| crystal | symmetry | system | functional | result |
|---|---|---|---|---|
| ScTi2BiO6 | I4mm | - | WC | density of states N(E) averaged over approximately E_F ± 0.2 eV 0.273 states/eV per atom; spin polarization near the Fermi level 64.27 %; largest atomic spin magnetic moment 0.748 μ_B |
| CuV2 | Fmmm, no. 69 | +1.6% biaxial strain in the (001) plane | GGA-PBEsol | density of states N(E) averaged over approximately E_F ± 0.2 eV 0.854 states/eV per atom; ⟨v_F⟩ 3.260 10⁵ m/s; ΔE vs. the undeformed cell 5.050 meV/atom; mean biaxial stress (tension positive) 3.914 GPa |
| ZrSeTe | C2/m, no. 12 | - | rev-vdW-DF2 | density of states N(E) averaged over approximately E_F ± 0.2 eV 0.183 states/eV per atom |
| Al3Ti2W | Amm2, no. 38 | - | GGA-PBEsol | density of states N(E) averaged over approximately E_F ± 0.2 eV 0.692 states/eV per atom |